DFT results

| formula | space group | theory | result | observed |
|---|---|---|---|---|
| Mo Σ5(310) with B | - | PBE | W_sep 4.98 J m⁻²; ΔE_seg -3.55 eV per solute; grain boundary embrittling potency -0.775 eV per solute; segregation energy of the most weakly bound segregant -3.55 eV | - |
| tetragonal SrRh2P2 | I4/mmm, tetragonal | PBE | average volume per atom 18.6 Å³ per atom | - |
| orthorhombic RbPbBiF6 | Imm2, orthorhombic | PET-MAD, harmonic (on a structure that the potential relaxed and DFT didn't) | MLIP-predicted lowest ω_opt(Γ) (< 0 if imaginary) 10 cm⁻¹; maximum phonon frequency at Γ from a machine-learned interatomic potential (no NAC) 388 cm⁻¹; lowest cell-doubling zone-boundary phonon frequency (MLIP, imaginary modes shown as negative) -10 cm⁻¹; MLIP minimum phonon frequency ω_min (negative if imaginary, otherwise 0) -10 cm⁻¹; maximum phonon frequency (machine-learning potential) 419 cm⁻¹ | - |
| hexagonal Tl3PO4 | P6_3, hexagonal | r²SCAN | average volume per atom 20.0 Å³ per atom | - |
| cubic Lu2SnSe4 | Fd-3m, cubic | r²SCAN+rVV10 | E_form -1.54 eV/atom | - |
| zinc-blende CdTe | F-43m | PBE | E_form -0.46 eV/atom | formation enthalpy = -92.5 kJ/mol, or -0.479 eV/atom (single crystal, 298 K) |
| monoclinic TlBi2O2Cl5 | C2/m, monoclinic | HSE06+D3 | E_form -1.13 eV/atom | - |
| monoclinic Ba5Nb2O10 | Pm, monoclinic | r²SCAN | calculated band-gap energy 3.03 eV | - |
| tetragonal ThZr3Te | I4/mmm, tetragonal | r²SCAN+rVV10 | magnetic moment 0.00 Bohr magnetons per atom | - |
| (Li, Al) co-doped ZnTe–11% ZnSe (10^20.35 cm⁻³ Li, 10^20.2 cm⁻³ Al) grown at 1000 °C and anion share 0.8 | - | HSE (33% exact exchange) defect and phase energies in mass action | log10 concentration at the solubility limit (at./cm³) 20.59; supersaturation of the dopant -0.0739 eV | - |
| HfO2: polar orthorhombic HfO2 with 1 N, 1 Ti and 1 H added, and 1 Hf and 2 O removed, in charge state +2, structure 6ea8f5 | - | PBEsol | relative energy (starting structure = 0) -0.77 eV | - |
| monoclinic Li2ZnHfO4 | P2/c, monoclinic | r²SCAN | average volume per atom 9.9 Å³ per atom | - |